First-principles data

monoclinic SnGeS2Se2 [Cm], biaxially strained by +2% in the (100) plane by HSE06+D3 → atomic volume 23.9 A^3/atom
Au2Pb5 [R-3m], at 1.5 GPa by r²SCAN-L → theoretical Eg 0.00 eV